Simulation summary

Task: estimate the DFT-HSE06 result for TlNb2PS10 (space group Pc).
Answer: electronic part of the relative permittivity (εel) 5.97, refractive index 2.44, Δn 0.374, electronic zero-frequency reflectivity R(0) 0.176 and electronic contribution to the polarizability 47.5 Å³ per formula unit

Q: What does DFT-HSE06 give for Ca₂MgAs₂ (space group Cmc2₁)?
A: The electronic part of the relative permittivity (εel) is 7.67, the refractive index is 2.77, the Δn is 0.014, the electronic zero-frequency reflectivity R(0) is 0.220 and the electronic contribution to the polarizability is 20.6 Å³ per formula unit.

Q: What does DFT-HSE06 give for Rb₃CuO₂ (space group P2₁/c)?
A: The electronic part of the relative permittivity (εel) is 2.98, the refractive index is 1.73, the Δn is 0.014, the electronic zero-frequency reflectivity R(0) is 0.071 and the electronic contribution to the polarizability is 13.5 Å³ per formula unit.

Task: estimate the DFT-HSE06 result for Ca3La3(BO3)5 (space group P63mc).
Answer: electronic part of the relative permittivity (εel) 3.26, refractive index 1.81, Δn 0.019, electronic zero-frequency reflectivity R(0) 0.082 and electronic contribution to the polarizability 31.4 Å³ per formula unit

Task: estimate the r²SCAN+U+rVV10 and HSE06 result for C₄H₁₂Cu₃Mo₂N₂O₁₀ (space group P-1).
Answer: electronic part of the relative permittivity (εel) 3.48, ε0 − ε∞ 2.97, refractive index 1.87, Δn 0.084, electronic zero-frequency reflectivity R(0) 0.091 and electronic contribution to the polarizability 31.6 Å³ per formula unit

Q: What does DFT-HSE06 give for CaAg5SbO6 (space group P-31c)?
A: The electronic part of the relative permittivity (εel) is 5.28, the refractive index is 2.30, the Δn is 0.019, the electronic zero-frequency reflectivity R(0) is 0.155 and the electronic contribution to the polarizability is 26.2 Å³ per formula unit.

Q: What does DFT-HSE06 give for alpha-SnF₂?
A: The electronic part of the relative permittivity (εel) is 3.34, the refractive index is 1.83, the Δn is 0.083, the electronic zero-frequency reflectivity R(0) is 0.086 and the electronic contribution to the polarizability is 5.52 Å³ per formula unit.

Task: estimate the r²SCAN and r²SCAN+rVV10 result for AlSiAsS (space group P3m1).
Answer: electronic part of the relative permittivity (εel) 7.09, ε0 − ε∞ 1.23, refractive index 2.66, Δn 0.571, electronic zero-frequency reflectivity R(0) 0.206 and electronic contribution to the polarizability 14.5 Å³ per formula unit

Q: What does DFT-HSE06 give for K₃NpMo₂O₁₀ (space group P-1)?
A: The electronic part of the relative permittivity (εel) is 2.83, the refractive index is 1.68, the Δn is 0.052, the electronic zero-frequency reflectivity R(0) is 0.065 and the electronic contribution to the polarizability is 25.5 Å³ per formula unit.

Q: What does DFT-HSE06 give for HfZr₃Se₈ (space group R-3m)?
A: The electronic part of the relative permittivity (εel) is 8.87, the refractive index is 2.98, the Δn is 0.989, the electronic zero-frequency reflectivity R(0) is 0.247 and the electronic contribution to the polarizability is 54.4 Å³ per formula unit.

Task: estimate the DFT-HSE06 result for PdN2F2 (space group C2/m).
Answer: electronic part of the relative permittivity (εel) 2.33, refractive index 1.53, Δn 0.233, electronic zero-frequency reflectivity R(0) 0.044 and electronic contribution to the polarizability 5.80 Å³ per formula unit

Task: estimate the DFT-HSE06 result for BaAu₂F₈ (space group I-4).
Answer: electronic part of the relative permittivity (εel) 2.47, refractive index 1.57, Δn 0.097, electronic zero-frequency reflectivity R(0) 0.049 and electronic contribution to the polarizability 14.1 Å³ per formula unit